- Na2H2ClF3 (Pm), +3% biaxial strain in the (001) plane: r2SCAN total energy per atom referenced to zero strain 3.132 meV atom⁻¹, mean in-plane stress (negative in compression) 1.153 GPa
- ordered InP0.5As0.5 (P3m1), +1.2% biaxial strain in the (0001) plane: SevenNet-0 (machine-learned potential) total energy per atom referenced to zero strain 2.216 meV atom⁻¹, mean in-plane stress (negative in compression) 1.015 GPa
- MnCo2Sn3 (Cmmm), -1% biaxial strain in the (100) plane: r2SCAN calculated energy band gap 0.00 eV
- HfS2 (R-3m), +1% uniaxial strain along [0001]: SevenNet-l3i5+D3(BJ) (machine-learned potential) total energy per atom referenced to zero strain 0.329 meV atom⁻¹, applied uniaxial stress (σ > 0 for tension) 0.470 GPa
- La2PtZnSi2 (P-6m2): r2SCAN calculated energy band gap 0.00 eV
- CaGeO (P4/nmm): WC (remark: doubtful: it includes the strain energy of another functional's geometry) enthalpy of formation -1.75 eV atom⁻¹
- Zr4N (Pm-3m): WC enthalpy of formation -0.81 eV atom⁻¹
- TaTiGe2Si2 (C2): HSE06 calculated energy band gap 0.00 eV
- FeZn2Cu (P4/mmm): PET-OMat-S (machine-learned potential) elastic stiffness coefficient c44 70.61 GPa, νH 0.337, longitudinal wave velocity of the polycrystalline aggregate 4.572 km/s, transverse elastic wave velocity in the polycrystal 2.268 km/s, ΘD (elastic) 324.3 K
- ordered Mg0.5Cd0.5Al2O4 (F-43m): r2SCAN (remark: without LO-TO splitting) highest-frequency Γ mode without LO–TO splitting 836 cm-1
- ordered LaCuGe0.5Sn0.5 (P-6m2): r2SCAN (remark: doubtful) polarization-averaged intraband plasma energy 2.063 eV, c-axis Drude plasma frequency 0.882 eV, direction-averaged ρλ 57.04 10⁻¹⁶ Ω m², ρ0λ along c 179.7 10⁻¹⁶ Ω m²
- Li2HgSe (Fm-3m): r2SCAN enthalpy of formation -0.80 eV atom⁻¹
- SrFeCoSi2 (I-4m2), +2.25% biaxial strain in the (001) plane: PBEsol wavenumber of the lowest-lying optical phonon at the Brillouin zone centre (negative if imaginary) 152.6 cm-1
- LaLiBi2 (P4/nmm): PBEsol wavenumber of the lowest-lying optical phonon at the Brillouin zone centre (negative if imaginary) 45.28 cm-1
- LuAlB2O6 (R-3): PBEsol Voigt–Reuss–Hill shear modulus 92.29 GPa, Young's modulus (Voigt–Reuss–Hill average) 237.1 GPa, elastic stiffness coefficient c11 386.6 GPa, elastic stiffness coefficient c12 132.4 GPa, elastic stiffness coefficient c13 109.9 GPa
- GaPOS3 (P1), -1.2% uniaxial strain along [001]: mTASK calculated energy band gap 4.38 eV
- GaH3 (Immm): HSE06+D3(BJ) D(E) averaged from about 0.2 eV below to about 0.2 eV above EF 0.056 states/eV per atom
- KNa2InCl6 (R-3): HSE06 calculated energy band gap 5.18 eV
- Ga2At3 (I41/amd), +1.5% biaxial strain in the (110) plane: HSE06 calculated energy band gap 0.00 eV
- In5GaSb6 (P3m1): HSE06 calculated energy band gap 0.00 eV
- Zr2ZnIn (Cmmm): PBEsol νH 0.304, longitudinal wave velocity of the polycrystalline aggregate 4.729 km/s, transverse elastic wave velocity in the polycrystal 2.509 km/s, ΘD (elastic) 309.4 K
- NbZnPt2 (P4/mmm): PBEsol cell volume per atom 15.2 Å3/atom
- YZr2Rh3 (P4/mmm): LDA enthalpy of formation -0.79 eV atom⁻¹
- MgScAu2 (P63/mmc): PBEsol intrinsic resistivity at 300 K 21.7 μΩ-cm
- MoPt (Amm2): HSE06 cell volume per atom 15.0 Å3/atom
- SnSb2S2Te2 (R3m): r²SCAN+rVV10 enthalpy of formation -0.25 eV atom⁻¹
- bismuthinite (Bi2S3), +1.5% biaxial strain in the (100) plane, other dimensions held: evGW0@r²SCAN calculated min. direct gap 2.020 eV [lab value: Bi2S3 (Pnma): smallest direct gap = 1.7 eV (electrodeposited film)]
- C3Si2 (I41/amd): AM05 (remark: doubtful: it includes the strain energy of another functional's geometry) enthalpy of formation 0.60 eV atom⁻¹
- Co2Sn2Ge (P-3m1), on the lattice of Co2Al2Ge: r2SCAN (remark: without LO-TO splitting) highest-frequency Γ mode without LO–TO splitting 348 cm-1
- Li2GaBTe4 (I-4): MACE-MPA-0 (machine-learned potential) bulk modulus B0 29 GPa
- RuSi2 (I4/mcm): r2SCAN (remark: without LO-TO splitting) highest-frequency Γ mode without LO–TO splitting 423 cm-1
- Rb2AgRhH6 (P-3m1), -4.5% biaxial strain in the (0001) plane: mBEEF calculated energy band gap 2.99 eV